MnFeAs [P-62m], (10-10) surface, 16.1 Å film by HISS → calculated energy band gap 0.00 eV